Calculations on Mg3Cu2In in P4/mmm, #123 with HSE06 yield a calculated band gap of 0.0 eV. Calculations on PtAg3 in Pm-3m, #221 (P = 8 GPa) with EAM (force field) yield a lowest optical phonon at the zone centre (negative if imaginary) of 121.1 cm⁻¹.